Calculated properties

AgBiSiSe4 (space group C2) (I-4 order) was studied in DFT-HSE06 (remark: doubtful: the cells may differ in a second way, such as a distortion that only some of them made, so their differences needn't come from the stated change), where its theoretical band gap equals 1.08 eV.
rhombohedral I6 In2 Zr1 (space group R-3, no. 148) was studied in DSH, where its theoretical band gap equals 2.24 eV.
V2MoO8 (space group Cmm2) (+1% biaxial strain in the (010) plane) was studied in evGW0@PBEsol, where its theoretical band gap equals 2.51 eV.
Within PBEsol+D3(BJ), trigonal Ga3 In5 Se4 Te4 (space group P3m1, no. 156) (-1.5% (0001) biaxial strain) (remark: doubtful: the gap is so narrow that the bands may be crossed or inverted) is found to have a theoretical band gap of 0.13 eV.
orthorhombic strontium pyrotantalate (space group Cmcm, no. 63) was studied in SCAN, where its theoretical band gap equals 3.38 eV. As measured, Sr2Ta2O7 (Cmcm) has a band gap of 4.6 eV (powder).
tetragonal Au1 Cu1 Sn1 (space group I4/mmm, no. 139) (+2% (001) biaxial strain) was studied in DFT-HSE06, where its theoretical band gap equals 0.00 eV.
triclinic C₉H₅N (space group P-1, no. 2) (+1.5% (001) biaxial strain) was studied in vdW-DF-cx, where its theoretical band gap equals 2.90 eV.
MnWB (space group P4/mbm) (on the lattice of MoWB) was studied in DFT-HSE06, where its theoretical band gap equals 0.00 eV.